Simulation summary

Q: What does LDA on r2SCAN+rVV10 geometries give for a Pca2_1 HfO2 (001) slab in vacuum (6 cation layers) (2 H2O added per 26 Å² cell on each of the two surfaces, polar c axis, (+) and (−) faces those of the as-cut slab) (remark: the same calculation in r2SCAN+rVV10 missed its lab check; the film left that phase as it relaxed, and what it became depends on the search; rough, as the bare film leaves this phase)?
A: The adsorption energy per H2O relative to the bare film (negative if favorable) is -2.075 eV.

Task: estimate the one-shot HSE06 on r2SCAN+rVV10 orbitals and geometries result for a free-standing (001) film of 12 cation layers cut from polar orthorhombic (Pca21) ZrO2 (polar axis c, with 1 × (F⁻ added on the positive face and O replaced by F on the negative face) per 27 Å² cell) (remark: not checked against measurements; rough, as the bare film leaves this phase).
Answer: energy of reaction of HF with the clean slab to give surface charges and H2O, per charge pair (negative if downhill) -1.595 eV

Q: What does HSE06 on r2SCAN+rVV10 geometries give for a Pca2_1 Hf0.5Zr0.5O2 (001) slab in vacuum (4 cation layers) (c as the polar axis, Hf layers alternating with Zr layers, 26 Å² surface cell with 2 H2O added to each side and 1 H⁺ removed from the positive side and placed on the negative side) (remark: not checked against measurements; rough, as the bare film leaves this phase)?
A: The energy change per cell on H2O uptake, relative to the bare film (negative if favourable) is -4.839 eV.